Computed values

At the r2SCAN level, orthorhombic B5Ir3W2 (space group Imm2) shows a K0 of 324 GPa.